Calculated properties

| compound | functional | minimum V distance at the step's foot [Å] | atoms-in-molecules (Bader) charge at the step foot [e] | unsigned Hirshfeld atomic spin moment at the foot of the step [Bohr magnetons] |
|---|---|---|---|---|
| Sb adatom at a close-packed V(110) step | PBEsol | 2.68 | -0.77 | 0.00 |